Simulation summary

At the PBEsol level, LiAuGe (P63/mmc, no. 194) shows a magnetic moment of 0.00 μB/atom.
According to r2SCAN, ThCu2P2 (P-3m1, no. 164) has an elastic shear modulus of 43.7 GPa and a Young's modulus E of 117 GPa.
According to linear response in r2SCAN, Zr2O (Pnnm, no. 58) has a λep of 0.32.
According to r2SCAN, Cu6AlSi (Pmm2) has a bulk modulus of 154 GPa.
According to r2SCAN, Ba2AuInO4 (P4/mmm, no. 123) has a V/N of 18.5 A^3/atom.
According to isotropic Eliashberg theory in PBEsol, with spin-orbit coupling, PdPb2Bi2 (P4/nmm, no. 129) has an isotropic Eliashberg Tc with SOC of 5.5 K.
According to r2SCAN, Nb4SiC3 MAX phase has a volumetric mass density of 7.19 g/cm3, a signed distance to the hull of all other phases (positive above) of 57 meV atom⁻¹, a cohesion energy of 7.27 eV per atom and a density of states at the Fermi level of 0.45 per eV per atom.
According to r2SCAN, YbCo2Al9(11-20) (P6/mmm, no. 191) (without spin polarization) has a work function Φ of 4.11 eV.
At the r2SCAN+rVV10 level, Li2Ge2TeSe2 (R-3m, no. 166) shows an elastic shear modulus of 31 GPa and a Young's modulus E of 78 GPa.
At the PBEsol level, PtTe (P63mc) shows a 300 K resistivity of 8-nm-wide square nanowires calculated with spin-orbit interaction of 30.5 μΩ-cm.
According to r2SCAN, NiGe3P4 (I-42m, no. 121) has a magnetic moment of 0.00 μB/atom.
According to r2SCAN+rVV10, Mg3TeSe2 (Cc, no. 9) has a magnetic moment of 0.00 μB/atom.